Relaxed structures from a DFT study of Si on C's site near the interface of SiO2 on 4H-SiC(11-20)

They can include metastable forms and reference structures, such as a clean host or a free molecule. Learned potentials proposed many of the starting structures, and made any amorphous part.

A periodic cell (C79H4O57Si107, charge +1, net moment 1 μB), relaxed in r2SCAN:
247
Lattice="10.6618 0 0 0 10.0772 0 0.455 0.5969 26.1351" pbc="T T T"
C 8.107 2.109 0.524
Si 2.81 0.148 0.609
C 2.84 2.073 0.576
C 6.42 9.514 0.616
Si 8.119 0.209 0.709
Si 4.573 5.193 0.726
C 4.552 7.078 0.657
C 10.05 7.218 0.74
Si 6.344 7.62 0.66
Si 1.032 2.629 0.761
Si 6.335 2.72 0.772
C 0.936 4.525 0.775
C 6.337 4.592 0.816
Si 9.923 5.348 0.78
C 1.09 9.509 0.752
Si 1.177 7.665 0.882
Si 9.025 2.726 2.13
Si 5.448 0.146 2.16
Si 0.127 0.168 2.218
Si 3.703 2.665 2.18
C 3.686 4.55 2.247
C 7.268 7.104 2.227
Si 3.717 7.711 2.248
Si 9.045 7.768 2.231
C 3.674 9.613 2.195
C 9.014 9.655 2.231
C 5.465 2.034 2.264
C 0.126 2.052 2.258
C 9.028 4.617 2.269
Si 1.912 5.159 2.285
Si 7.249 5.22 2.306
C 1.98 7.03 2.375
Si 2.799 0.164 3.744
C 2.794 2.056 3.741
C 8.135 2.085 3.723
C 6.355 9.612 3.731
Si 8.126 0.192 3.757
Si 1.012 2.677 3.788
Si 6.352 2.679 3.782
C 1.015 4.559 3.82
C 6.348 4.569 3.818
Si 4.575 5.196 3.785
Si 9.908 5.21 3.804
C 4.606 7.097 3.786
C 9.91 7.112 3.791
Si 1.032 7.716 3.825
Si 6.375 7.729 3.767
C 1.025 9.605 3.767
Si 0.13 0.164 5.305
Si 5.461 0.163 5.285
C 0.126 2.055 5.324
C 5.462 2.057 5.321
Si 3.683 2.68 5.289
Si 9.014 2.69 5.288
C 3.683 4.571 5.327
C 9.014 4.577 5.337
Si 1.908 5.201 5.337
Si 7.237 5.206 5.337
C 7.244 7.102 5.325
Si 3.692 7.721 5.318
Si 9.016 7.731 5.32
C 3.685 9.609 5.299
C 9.009 9.622 5.309
C 1.914 7.096 5.364
Si 2.793 0.163 6.836
Si 8.121 0.17 6.843
C 2.791 2.059 6.838
C 8.121 2.064 6.844
C 6.345 9.613 6.844
Si 1.013 2.684 6.852
Si 6.344 2.684 6.854
C 1.015 4.573 6.876
C 6.346 4.573 6.876
Si 4.571 5.204 6.86
Si 9.902 5.208 6.862
C 4.57 7.098 6.872
C 9.9 7.104 6.871
Si 1.017 7.725 6.882
Si 6.346 7.725 6.854
C 1.014 9.612 6.857
C 5.452 2.061 8.401
C 10.781 2.062 8.399
Si 3.676 2.683 8.371
Si 9.005 2.687 8.383
C 3.68 4.573 8.406
C 9.01 4.576 8.403
Si 1.905 5.207 8.401
Si 7.233 5.207 8.401
C 1.898 7.101 8.438
C 7.227 7.102 8.409
Si 3.676 7.721 8.408
Si 9.005 7.729 8.397
C 3.677 9.609 8.389
C 9.005 9.617 8.399
Si 5.453 10.243 8.381
Si 10.784 10.244 8.386
C 2.783 2.056 9.91
C 8.108 2.064 9.936
Si 1.006 2.686 9.925
Si 6.336 2.685 9.935
C 1.016 4.578 9.944
C 6.345 4.573 9.95
Si 4.572 5.205 9.937
Si 9.899 5.21 9.924
Si 6.328 7.726 9.938
C 1.007 9.616 9.938
C 6.336 9.615 9.935
Si 2.789 10.234 9.919
Si 8.11 10.246 9.93
C 4.553 7.095 9.97
C 9.887 7.105 9.95
Si 1.003 7.731 9.971
Si 3.672 2.678 11.424
C 5.446 2.065 11.496
C 10.753 2.063 11.472
Si 8.99 2.688 11.463
C 3.688 4.57 11.491
C 9.012 4.577 11.467
Si 1.917 5.22 11.458
Si 7.232 5.211 11.472
C 7.207 7.104 11.489
Si 3.664 7.708 11.52
Si 8.984 7.738 11.467
C 3.684 9.591 11.466
C 8.99 9.624 11.486
Si 5.454 10.244 11.473
Si 10.769 10.245 11.457
C 1.881 7.11 11.557
C 2.725 2.003 12.898
C 8.091 2.061 13.037
Si 1 2.69 12.975
Si 6.335 2.688 13.042
C 1.04 4.568 12.996
C 6.373 4.583 13.047
Si 4.596 5.177 13.032
Si 9.91 5.242 12.96
C 9.855 7.115 13.009
Si 6.326 7.745 13.026
C 0.988 9.639 12.998
C 6.331 9.628 13.025
Si 2.77 10.188 12.968
Si 8.124 10.237 13.047
C 4.531 7.072 13.104
Si 0.933 7.761 13.123
Si 3.61 2.538 14.365
Si 2.101 5.149 14.381
C 10.733 2.131 14.512
Si 8.989 2.772 14.467
C 9.034 4.654 14.504
Si 7.264 5.328 14.53
Si 8.99 7.749 14.543
C 3.654 9.588 14.54
Si 10.818 10.321 14.522
C 5.369 2.002 14.56
C 3.756 4.386 14.607
C 7.245 7.189 14.56
C 9.11 9.595 14.578
Si 5.446 10.195 14.585
Si 3.788 7.687 14.756
H 8.586 9.969 15.466
H 2.891 1.958 15.595
Si 1.633 7.308 15.572
O 1.048 5.56 15.654
O 0.474 2.699 15.839
O 6.251 9.509 15.838
O 1.151 10.032 15.807
O 5.49 2.621 15.882
O 6.417 4.973 15.881
Si 9.984 5.413 15.893
O 9.667 7.006 15.897
O 8.591 2.405 16.033
Si 5.005 4.199 16.043
O 4.833 7.328 15.966
Si 2.762 10.239 16.036
Si 6.367 7.879 16.072
Si 9.87 2.892 16.935
O 9.838 4.52 17.22
O 1.518 7.518 17.188
O 4.309 4.503 17.441
O 3.396 10.317 17.41
O 7.052 7.526 17.481
O 9.948 2.135 18.311
Si 1.71 7.763 18.804
Si 4.539 4.148 19.012
Si 7.135 8.197 18.979
O 8.568 8.953 19.021
O 3.291 8.012 19.06
O 5.795 9.11 19.077
O 0.591 8.867 19.223
O 4.161 2.611 19.255
O 6.098 4.346 19.352
O 1.412 6.459 19.74
Si 4.356 8.97 19.824
Si 9.408 2.139 19.852
O 7.846 2.509 19.923
O 3.634 5.112 19.902
Si 9.861 9.22 19.982
O 3.545 10.303 20.06
O 1.756 2.164 20.222
O 7.136 7.15 20.195
Si 3.311 1.753 20.316
O 9.777 0.69 20.405
Si 6.957 3.696 20.57
O 10.154 3.228 20.76
Si 2.409 5.691 20.78
O 7.81 4.89 21.229
Si 0.98 3.035 21.34
O 4.715 8.438 21.309
O 9.76 8.437 21.381
O 1.601 4.508 21.501
Si 7.186 6.331 21.595
O 6.004 3.161 21.73
O 3.711 2.049 21.853
O 3.031 6.584 21.977
O 5.689 6.226 22.228
Si 4.447 7.27 22.374
Si 5.065 2.272 22.678
O 8.137 6.996 22.719
O 1.01 2.282 22.783
Si 8.998 8.36 22.804
O 5.85 0.907 23.005
O 7.981 9.575 23.116
Si 7.167 0.647 23.915
O 8.053 2.013 23.933
O 4.407 7.864 23.881
O 4.658 3.005 24.049
O 10.135 8.282 23.96
O 10.046 3.747 24.055
Si 0.868 3.109 24.165
O 2.249 3.98 24.333
O 7.597 4.553 24.432
Si 8.642 3.288 24.741
Si 3.668 3.674 25.118
Si 3.966 8.332 25.357
Si 10.305 8.973 25.402
O 6.469 10.448 25.383
Si 7.771 5.786 25.502
O 7.452 7.411 25.468
O 0.975 9.944 25.527
O 3.872 9.973 25.471
O 9.154 10.109 25.527
O 0.768 2.435 25.64
O 4.297 5.118 25.55
O 9.381 5.642 25.681
O 2.479 7.729 25.703
H 6.021 2.863 25.753
H 1.919 5.522 26.041

A periodic cell (C79H4O57Si107, charge -1, net moment 1 μB), relaxed in r2SCAN:
247
Lattice="10.6618 0 0 0 10.0772 0 0.455 0.5969 26.1351" pbc="T T T"
C 8.11 2.121 0.52
Si 2.811 0.156 0.609
C 2.828 2.081 0.587
C 4.553 7.085 0.643
C 6.424 9.525 0.602
Si 8.124 0.218 0.704
Si 4.575 5.197 0.718
C 10.053 7.229 0.734
Si 6.346 7.63 0.654
C 1.09 9.519 0.746
Si 1.023 2.637 0.758
Si 6.338 2.731 0.77
C 0.938 4.535 0.772
C 6.341 4.604 0.811
Si 9.925 5.359 0.78
Si 1.179 7.675 0.878
Si 9.026 2.738 2.134
Si 0.131 0.179 2.218
Si 5.453 0.159 2.155
Si 3.701 2.676 2.185
C 3.69 4.562 2.24
C 7.271 7.117 2.218
Si 3.723 7.721 2.242
Si 9.05 7.78 2.229
C 3.679 9.624 2.188
C 9.017 9.668 2.224
C 5.467 2.048 2.258
C 0.125 2.064 2.256
C 9.032 4.63 2.265
Si 1.915 5.17 2.285
Si 7.252 5.233 2.306
C 1.985 7.042 2.366
Si 2.807 0.177 3.745
C 2.799 2.071 3.74
C 8.139 2.1 3.718
C 6.362 9.628 3.721
Si 8.133 0.206 3.758
Si 1.017 2.691 3.792
Si 6.356 2.693 3.785
C 1.021 4.574 3.816
C 6.353 4.584 3.813
Si 4.581 5.211 3.786
Si 9.913 5.225 3.807
C 4.613 7.111 3.774
C 9.917 7.127 3.782
Si 1.04 7.73 3.823
Si 6.382 7.743 3.766
C 1.032 9.62 3.759
Si 0.14 0.181 5.309
Si 5.471 0.18 5.288
C 0.134 2.073 5.323
C 5.469 2.074 5.317
Si 3.689 2.697 5.297
Si 9.021 2.707 5.294
C 3.691 4.589 5.323
C 9.022 4.595 5.332
Si 1.915 5.217 5.344
Si 7.245 5.222 5.341
C 1.924 7.113 5.35
C 7.254 7.119 5.314
Si 3.703 7.737 5.317
Si 9.027 7.748 5.322
C 3.694 9.627 5.291
C 9.018 9.639 5.301
Si 2.806 0.183 6.842
Si 8.135 0.188 6.849
C 2.801 2.079 6.837
C 8.131 2.083 6.837
C 1.027 9.632 6.848
C 6.358 9.632 6.835
Si 1.022 2.704 6.867
Si 6.353 2.703 6.861
C 1.026 4.593 6.876
C 6.356 4.593 6.871
Si 4.58 5.223 6.869
Si 9.912 5.226 6.87
C 4.585 7.119 6.858
C 9.914 7.123 6.86
Si 1.032 7.743 6.881
Si 6.361 7.744 6.857
C 5.463 2.083 8.397
C 10.794 2.085 8.405
Si 3.685 2.708 8.385
Si 9.017 2.708 8.39
C 3.691 4.597 8.405
C 9.021 4.597 8.399
Si 1.914 5.23 8.42
Si 7.244 5.228 8.411
C 1.916 7.124 8.414
C 7.246 7.124 8.396
Si 3.693 7.742 8.408
Si 9.025 7.747 8.405
C 3.694 9.633 8.378
C 9.022 9.637 8.39
Si 5.469 10.264 8.387
Si 10.801 10.266 8.396
C 2.794 2.084 9.91
C 8.122 2.083 9.923
Si 6.348 2.71 9.946
C 6.355 4.598 9.946
Si 9.912 5.231 9.94
C 4.581 7.123 9.947
C 9.913 7.125 9.937
Si 6.356 7.749 9.942
C 1.027 9.641 9.927
C 6.358 9.64 9.925
Si 2.807 10.262 9.924
Si 8.134 10.265 9.94
Si 1.016 2.716 9.956
C 1.028 4.603 9.955
Si 4.579 5.233 9.957
Si 1.031 7.749 9.971
Si 3.673 2.719 11.444
C 3.707 9.625 11.449
C 5.449 2.094 11.489
C 10.773 2.1 11.5
Si 9.007 2.711 11.462
C 3.692 4.604 11.495
C 9.021 4.599 11.466
Si 7.243 5.24 11.485
Si 1.919 5.252 11.508
C 1.912 7.133 11.502
C 7.248 7.132 11.473
Si 3.684 7.735 11.51
Si 9.036 7.749 11.488
C 9.027 9.637 11.475
Si 5.475 10.273 11.476
Si 10.801 10.277 11.472
C 2.733 2.057 12.908
C 8.088 2.057 12.981
Si 6.345 2.732 13.035
C 6.354 4.621 13.037
Si 9.936 5.25 12.989
C 9.924 7.124 13.006
Si 6.359 7.766 13.016
C 1.029 9.669 12.974
C 6.369 9.654 13.008
Si 2.799 10.25 12.961
Si 8.161 10.231 13.046
Si 1.008 2.756 13.055
C 1.063 4.625 13.051
Si 4.561 5.218 13.074
C 4.573 7.119 13.062
Si 1.057 7.777 13.15
Si 3.622 2.597 14.386
Si 8.946 2.753 14.425
C 8.986 4.616 14.479
Si 7.26 5.341 14.525
C 7.287 7.202 14.539
C 3.749 9.717 14.483
Si 10.849 10.298 14.505
C 5.399 2.071 14.557
C 10.682 2.092 14.558
C 3.718 4.442 14.631
Si 9.069 7.688 14.569
C 9.151 9.553 14.579
Si 5.503 10.274 14.568
Si 1.954 5.216 14.672
Si 3.78 7.839 14.658
Si 1.761 7.337 15.428
H 8.634 9.944 15.463
H 2.911 2 15.605
O 0.857 4.785 15.841
O 6.311 9.562 15.811
O 1.202 10.057 15.783
O 8.378 2.309 15.918
O 5.493 2.683 15.888
O 6.393 5.037 15.879
Si 9.955 5.228 15.945
O 9.681 6.847 15.898
O 4.841 7.42 15.877
O 10.913 2.382 16.008
Si 4.979 4.258 16.026
Si 6.377 7.92 16.014
Si 2.808 10.175 16.001
Si 9.586 2.746 16.936
O 1.536 7.326 17.137
O 9.476 4.359 17.242
O 3.439 10.2 17.383
O 4.342 4.508 17.478
O 7.03 7.562 17.455
O 9.568 1.98 18.322
Si 1.706 7.645 18.704
Si 4.567 4.098 19.018
O 3.28 7.928 19.047
Si 7.114 8.195 18.953
O 8.547 8.954 19.052
O 5.775 9.107 19.095
O 0.583 8.758 19.173
O 4.189 2.555 19.265
O 6.13 4.258 19.389
O 1.423 6.378 19.717
Si 4.308 8.936 19.775
Si 9.316 2.04 19.912
O 3.67 5.027 19.966
Si 9.888 9.161 19.956
O 3.46 10.25 20.023
O 1.759 2.163 20.203
O 7.769 2.364 20.23
O 7.12 7.126 20.168
Si 3.3 1.705 20.295
O 9.846 0.625 20.443
O 10.136 3.18 20.698
Si 6.921 3.663 20.672
Si 2.413 5.645 20.768
Si 0.953 3.018 21.304
O 7.792 4.878 21.275
O 4.663 8.436 21.287
O 9.786 8.377 21.368
O 1.572 4.485 21.506
Si 7.171 6.336 21.58
O 3.7 1.948 21.849
O 5.894 3.267 21.833
O 3.018 6.546 21.98
O 5.68 6.249 22.229
Si 4.42 7.271 22.35
Si 5.024 2.24 22.692
O 8.116 7.011 22.712
O 0.983 2.282 22.767
Si 9.012 8.352 22.78
O 5.886 0.911 22.975
O 8.021 9.592 23.096
Si 7.192 0.653 23.895
O 8.07 2.024 23.928
O 4.384 7.873 23.864
O 10.135 8.278 23.957
O 4.595 2.899 24.094
Si 0.865 3.116 24.146
O 10.048 3.769 24.053
O 2.243 3.989 24.327
O 7.6 4.562 24.432
Si 8.647 3.3 24.741
Si 3.65 3.663 25.13
Si 3.964 8.341 25.344
Si 10.307 8.978 25.393
O 6.483 10.453 25.361
O 4.309 5.102 25.54
Si 7.773 5.797 25.499
O 7.455 7.421 25.46
O 0.977 9.952 25.518
O 3.874 9.982 25.467
O 9.16 10.118 25.521
O 0.768 2.447 25.628
H 6.029 2.878 25.746
O 9.383 5.655 25.678
O 2.477 7.74 25.696
H 1.921 5.532 26.038

A periodic cell (C79H4O57Si107, charge +2), relaxed in r2SCAN:
247
Lattice="10.6618 0 0 0 10.0772 0 0.455 0.5969 26.1351" pbc="T T T"
C 8.111 2.103 0.525
Si 2.814 0.141 0.605
C 2.856 2.068 0.563
C 6.423 9.506 0.624
Si 8.121 0.202 0.712
Si 4.576 5.19 0.731
C 4.554 7.073 0.662
C 10.05 7.212 0.742
Si 6.346 7.612 0.664
Si 1.045 2.625 0.76
Si 6.339 2.712 0.773
C 0.941 4.519 0.78
C 6.34 4.584 0.82
Si 9.927 5.341 0.784
C 1.092 9.504 0.753
Si 1.179 7.659 0.883
Si 9.028 2.72 2.129
Si 5.447 0.139 2.163
Si 0.128 0.163 2.218
Si 3.706 2.659 2.176
C 7.266 7.097 2.234
Si 3.715 7.706 2.25
Si 9.044 7.762 2.233
C 3.673 9.607 2.197
C 9.014 9.649 2.235
C 0.13 2.047 2.256
C 5.467 2.027 2.266
C 3.686 4.544 2.252
C 9.028 4.611 2.275
Si 1.912 5.154 2.29
Si 7.249 5.213 2.31
C 1.978 7.025 2.381
Si 2.795 0.158 3.742
C 2.792 2.051 3.739
C 8.133 2.079 3.725
C 6.351 9.606 3.737
Si 8.122 0.186 3.757
Si 1.01 2.672 3.785
Si 6.35 2.673 3.782
C 1.011 4.554 3.828
C 6.343 4.563 3.825
Si 4.571 5.191 3.789
Si 9.903 5.205 3.809
C 4.6 7.091 3.794
C 9.905 7.106 3.799
Si 1.026 7.71 3.828
Si 6.369 7.722 3.77
C 1.021 9.599 3.771
Si 0.121 0.158 5.302
Si 5.453 0.157 5.284
C 0.118 2.05 5.322
C 5.454 2.051 5.323
Si 3.676 2.674 5.285
Si 9.007 2.685 5.287
C 3.674 4.565 5.336
C 9.005 4.572 5.346
Si 1.9 5.196 5.345
Si 7.228 5.2 5.342
C 7.234 7.096 5.335
Si 3.683 7.715 5.321
Si 9.007 7.726 5.323
C 3.677 9.603 5.303
C 9.001 9.616 5.314
C 1.904 7.09 5.375
Si 2.782 0.156 6.833
Si 8.108 0.165 6.842
C 2.779 2.053 6.838
C 8.108 2.059 6.848
Si 1.002 2.679 6.842
C 6.333 9.607 6.85
Si 6.332 2.679 6.852
C 1.002 4.568 6.892
C 6.332 4.568 6.887
Si 4.557 5.198 6.867
Si 9.888 5.203 6.869
C 4.556 7.092 6.885
C 9.886 7.099 6.883
Si 1.003 7.718 6.888
Si 6.333 7.719 6.858
C 1.003 9.605 6.862
C 5.435 2.054 8.404
C 10.765 2.056 8.386
Si 3.661 2.677 8.365
Si 8.989 2.683 8.38
C 3.659 4.566 8.423
C 8.991 4.571 8.418
Si 1.885 5.202 8.419
Si 7.212 5.203 8.409
C 7.208 7.097 8.422
Si 3.658 7.714 8.413
Si 8.986 7.724 8.4
C 3.662 9.601 8.395
C 8.989 9.613 8.406
Si 5.437 10.237 8.378
Si 10.769 10.236 8.381
C 1.881 7.093 8.458
C 2.765 2.048 9.91
C 8.082 2.061 9.941
Si 0.988 2.686 9.892
Si 6.313 2.682 9.931
Si 9.87 5.208 9.938
Si 6.304 7.721 9.942
C 0.991 9.602 9.943
C 6.315 9.609 9.941
Si 2.772 10.223 9.916
Si 8.087 10.242 9.926
C 0.992 4.579 9.983
C 6.315 4.568 9.965
Si 4.542 5.199 9.951
C 4.528 7.086 9.987
C 9.864 7.102 9.966
Si 0.981 7.719 9.983
C 10.709 2.043 11.405
Si 3.662 2.671 11.413
Si 10.739 10.234 11.438
C 5.432 2.061 11.504
Si 8.957 2.694 11.455
C 3.649 4.559 11.52
C 8.969 4.579 11.491
Si 1.889 5.211 11.518
Si 7.179 5.211 11.489
C 7.177 7.101 11.503
Si 3.642 7.697 11.532
Si 8.953 7.736 11.469
C 3.668 9.577 11.472
C 8.963 9.624 11.493
Si 5.437 10.239 11.472
C 1.853 7.103 11.606
Si 0.975 2.647 12.838
C 2.707 1.981 12.881
Si 6.316 2.696 13.045
C 0.984 4.521 13.046
Si 9.86 5.245 12.979
C 9.827 7.123 13.025
Si 6.3 7.742 13.032
C 6.312 9.628 13.031
C 0.959 9.667 13.005
Si 2.755 10.169 12.964
Si 8.104 10.254 13.047
C 8.083 2.08 13.066
C 6.301 4.587 13.081
Si 4.498 5.165 13.079
C 4.503 7.06 13.125
Si 0.888 7.8 13.127
Si 3.618 2.478 14.341
C 10.756 2.187 14.405
Si 9.004 2.812 14.476
C 8.978 4.691 14.546
Si 7.192 5.349 14.548
Si 8.955 7.802 14.534
Si 10.818 10.361 14.534
C 5.374 1.997 14.562
C 7.221 7.21 14.573
C 3.639 9.587 14.552
C 9.099 9.65 14.581
Si 5.438 10.192 14.59
C 3.613 4.33 14.682
Si 1.764 4.451 14.698
Si 3.814 7.702 14.763
Si 1.683 7.277 15.517
H 8.567 10.005 15.472
H 2.921 1.901 15.586
O 0.693 3.046 15.58
O 1.01 5.62 15.623
O 6.251 9.534 15.85
O 1.146 10.098 15.82
O 5.51 2.614 15.88
O 6.311 5.004 15.879
Si 9.91 5.531 15.897
O 9.644 7.11 15.912
O 4.827 7.362 15.998
O 8.811 2.425 16.086
Si 4.939 4.161 16.076
Si 6.36 7.904 16.095
Si 2.769 10.253 16.052
Si 10.032 3.038 16.951
O 1.569 7.574 17.11
O 9.916 4.636 17.233
O 3.394 10.353 17.426
O 4.251 4.463 17.472
O 7.064 7.53 17.482
O 10.254 2.259 18.284
Si 1.756 7.754 18.76
Si 4.566 4.112 19.035
O 3.33 8.017 19.026
Si 7.146 8.202 18.985
O 8.588 8.94 19.006
O 5.814 9.13 19.069
O 0.609 8.82 19.185
O 4.212 2.568 19.253
O 6.135 4.324 19.298
O 1.481 6.414 19.65
O 7.98 2.587 19.742
Si 9.536 2.184 19.789
Si 4.379 8.972 19.827
Si 9.89 9.214 19.95
O 3.692 5.071 19.955
O 3.532 10.283 20.081
O 1.802 2.195 20.231
O 7.136 7.143 20.183
O 9.846 0.708 20.275
Si 3.345 1.743 20.329
Si 7.032 3.679 20.495
O 10.204 3.236 20.783
Si 2.443 5.692 20.768
O 7.83 4.887 21.195
O 4.759 8.434 21.3
Si 1.032 3.053 21.365
O 9.782 8.49 21.376
O 1.621 4.538 21.514
O 6.111 3.053 21.64
Si 7.198 6.32 21.585
O 3.759 2.071 21.85
O 3.042 6.625 21.942
O 5.702 6.216 22.223
Si 4.469 7.274 22.371
Si 5.127 2.282 22.659
O 8.165 6.996 22.685
O 1.05 2.28 22.791
Si 9.012 8.368 22.797
O 5.855 0.901 23.031
O 7.985 9.571 23.114
Si 7.178 0.639 23.93
O 8.062 2.006 23.938
O 4.415 7.857 23.879
O 4.714 3.075 23.999
O 10.142 8.28 23.956
O 10.06 3.735 24.05
Si 0.885 3.105 24.174
O 2.268 3.973 24.333
O 7.608 4.548 24.43
Si 8.653 3.283 24.742
Si 3.699 3.675 25.099
Si 3.97 8.324 25.358
Si 10.306 8.967 25.402
O 6.474 10.441 25.394
Si 7.776 5.777 25.507
O 7.456 7.402 25.471
O 0.974 9.939 25.529
O 3.877 9.964 25.47
O 9.152 10.1 25.529
O 0.777 2.43 25.644
O 4.302 5.122 25.554
O 9.385 5.629 25.686
O 2.482 7.723 25.705
H 6.023 2.854 25.754
H 1.926 5.518 26.048

A periodic cell (C79H4O57Si107), relaxed in r2SCAN:
247
Lattice="10.6618 0 0 0 10.0772 0 0.455 0.5969 26.1351" pbc="T T T"
C 8.107 2.109 0.522
Si 2.815 0.148 0.61
C 2.843 2.073 0.573
C 6.422 9.515 0.623
Si 8.122 0.21 0.713
Si 4.576 5.193 0.724
C 4.559 7.078 0.662
C 10.056 7.219 0.735
Si 6.35 7.62 0.663
Si 1.034 2.628 0.76
Si 6.337 2.721 0.772
C 0.94 4.525 0.768
C 6.341 4.593 0.811
Si 9.927 5.348 0.776
C 1.094 9.509 0.75
Si 1.183 7.665 0.877
Si 9.029 2.726 2.129
Si 5.454 0.146 2.166
Si 0.133 0.168 2.218
Si 3.706 2.664 2.18
C 3.691 4.549 2.242
C 7.275 7.104 2.224
Si 3.724 7.711 2.249
Si 9.052 7.768 2.23
C 3.68 9.614 2.193
C 9.019 9.655 2.229
C 5.469 2.034 2.261
C 0.13 2.053 2.256
C 9.033 4.617 2.262
Si 1.917 5.159 2.28
Si 7.254 5.22 2.303
C 1.987 7.03 2.367
Si 2.805 0.164 3.744
C 2.799 2.056 3.736
C 8.14 2.085 3.718
C 6.362 9.612 3.729
Si 8.133 0.192 3.758
Si 1.018 2.677 3.787
Si 6.357 2.679 3.782
C 1.021 4.559 3.811
C 6.354 4.569 3.811
Si 4.582 5.196 3.782
Si 9.914 5.21 3.801
C 4.614 7.097 3.78
C 9.918 7.112 3.784
Si 1.04 7.716 3.82
Si 6.383 7.729 3.767
C 1.032 9.606 3.761
Si 0.137 0.164 5.304
Si 5.468 0.163 5.287
C 0.132 2.055 5.318
C 5.468 2.057 5.316
Si 3.689 2.68 5.288
Si 9.021 2.69 5.288
C 3.691 4.571 5.318
C 9.021 4.577 5.328
Si 1.916 5.201 5.331
Si 7.245 5.206 5.334
C 1.923 7.096 5.35
C 7.253 7.102 5.317
Si 3.701 7.721 5.315
Si 9.025 7.731 5.318
C 3.692 9.61 5.292
C 9.017 9.622 5.303
Si 2.802 0.163 6.835
Si 8.13 0.17 6.844
C 2.799 2.059 6.83
C 8.129 2.064 6.837
C 1.023 9.612 6.848
C 6.354 9.613 6.837
Si 1.02 2.683 6.851
Si 6.352 2.684 6.853
C 1.024 4.572 6.862
C 6.355 4.573 6.867
Si 4.58 5.204 6.855
Si 9.911 5.207 6.858
C 4.582 7.098 6.859
C 9.911 7.104 6.86
Si 1.028 7.724 6.873
Si 6.357 7.725 6.852
C 5.461 2.06 8.394
C 10.789 2.061 8.39
Si 3.684 2.684 8.37
Si 9.014 2.687 8.383
C 3.69 4.573 8.392
C 9.019 4.575 8.392
Si 1.914 5.207 8.391
Si 7.243 5.207 8.398
C 1.91 7.101 8.41
C 7.24 7.102 8.396
Si 3.688 7.72 8.401
Si 9.017 7.728 8.396
C 3.687 9.609 8.379
C 9.014 9.617 8.392
Si 5.463 10.242 8.382
Si 10.793 10.244 8.387
C 2.791 2.055 9.9
C 8.119 2.062 9.929
Si 1.014 2.684 9.925
Si 6.346 2.685 9.935
C 1.026 4.574 9.922
C 6.358 4.573 9.938
Si 4.583 5.205 9.931
Si 9.912 5.21 9.919
C 4.572 7.096 9.948
C 9.903 7.105 9.937
Si 6.346 7.724 9.934
C 1.016 9.617 9.928
C 6.347 9.614 9.927
Si 2.798 10.234 9.917
Si 8.122 10.244 9.932
Si 1.022 7.729 9.954
Si 3.679 2.68 11.423
Si 1.925 5.227 11.438
C 5.454 2.065 11.485
C 10.767 2.063 11.469
Si 9.003 2.687 11.462
C 3.699 4.568 11.469
C 9.027 4.575 11.454
Si 7.249 5.211 11.467
C 1.896 7.112 11.493
C 7.231 7.104 11.476
Si 3.676 7.704 11.505
Si 9.012 7.735 11.473
C 3.693 9.593 11.453
C 9.002 9.623 11.482
Si 5.46 10.244 11.469
Si 10.786 10.238 11.468
C 2.732 2.009 12.89
C 8.096 2.06 13.029
Si 1.018 2.724 12.974
Si 6.336 2.684 13.042
C 1.063 4.594 12.981
C 6.389 4.579 13.033
Si 4.611 5.18 13.017
Si 9.937 5.243 12.95
C 9.889 7.114 13.01
Si 6.327 7.742 13.011
C 1.007 9.617 12.999
C 6.335 9.629 13.017
Si 2.773 10.19 12.963
Si 8.13 10.235 13.047
C 4.552 7.073 13.071
Si 1.013 7.702 13.14
Si 2.138 5.39 14.312
Si 3.594 2.572 14.367
C 10.74 2.139 14.492
Si 9 2.778 14.455
C 9.049 4.654 14.49
Si 7.279 5.328 14.517
C 7.252 7.188 14.54
Si 9.005 7.746 14.539
C 3.637 9.553 14.514
Si 10.832 10.321 14.514
C 5.352 2.001 14.55
C 3.746 4.422 14.575
C 9.118 9.595 14.572
Si 5.419 10.181 14.573
Si 3.687 7.608 14.74
H 8.591 9.968 15.459
H 2.905 1.963 15.593
O 1.054 5.617 15.629
O 0.477 2.706 15.821
Si 1.572 7.398 15.775
O 6.226 9.489 15.826
O 1.129 10.127 15.843
O 5.463 2.64 15.87
O 6.43 4.969 15.868
Si 10.016 5.42 15.873
O 9.617 6.995 15.916
O 4.811 7.288 15.916
O 8.598 2.408 16.024
Si 4.988 4.232 16.003
Si 6.333 7.855 16.037
Si 2.754 10.168 16.024
Si 9.886 2.9 16.912
O 9.859 4.524 17.206
O 4.31 4.533 17.421
O 1.382 7.367 17.407
O 3.392 10.192 17.402
O 7.003 7.513 17.469
O 9.963 2.149 18.301
Si 4.486 4.186 18.99
Si 1.643 7.757 18.954
Si 7.112 8.18 18.957
O 8.544 8.945 19.004
O 5.769 9.081 19.096
O 4.121 2.642 19.236
O 3.234 7.999 19.158
O 0.574 8.929 19.316
O 6.028 4.407 19.394
Si 9.383 2.173 19.82
O 7.828 2.578 19.846
Si 4.337 8.957 19.849
O 3.537 5.124 19.873
O 1.331 6.523 19.974
Si 9.804 9.252 19.994
O 3.587 10.325 20.079
O 1.735 2.129 20.237
O 7.141 7.154 20.199
Si 3.305 1.768 20.309
O 9.673 0.72 20.409
Si 6.937 3.725 20.55
O 10.143 3.225 20.765
Si 2.385 5.671 20.865
O 7.817 4.893 21.22
O 4.69 8.423 21.34
Si 0.961 2.998 21.355
O 9.703 8.472 21.394
O 1.606 4.455 21.562
Si 7.2 6.333 21.592
O 6.034 3.145 21.731
O 3.708 2.093 21.843
O 3.07 6.504 22.072
O 5.712 6.218 22.241
Si 4.467 7.249 22.404
Si 5.064 2.285 22.67
O 8.143 6.983 22.734
O 0.985 2.237 22.798
Si 8.974 8.364 22.822
O 5.824 0.91 23.016
O 7.941 9.559 23.149
Si 7.141 0.651 23.925
O 8.04 2.009 23.933
O 4.446 7.861 23.904
O 4.665 3.022 24.043
O 10.128 8.291 23.961
O 10.045 3.736 24.056
Si 0.863 3.088 24.167
O 2.245 3.958 24.331
O 7.6 4.552 24.43
Si 8.637 3.282 24.74
Si 3.668 3.673 25.116
Si 3.978 8.333 25.367
Si 10.307 8.978 25.403
O 6.46 10.461 25.398
O 4.291 5.121 25.549
Si 7.775 5.787 25.498
O 7.456 7.412 25.467
O 0.981 9.944 25.523
O 3.876 9.973 25.471
O 9.159 10.114 25.53
O 0.764 2.429 25.648
O 9.385 5.645 25.674
O 2.486 7.731 25.698
H 6.023 2.871 25.751
H 1.922 5.52 26.033
